Calculations on C1 Si7 (Amm2) with r²SCAN yield a longest center-to-vertex distance in the Si coordination polyhedron of 2.388 Å.
With PBEsol, we obtain for Ir1 Pt1 Si2 (Pmc2_1) a longest center-to-vertex distance in the Si coordination polyhedron of 2.808 Å.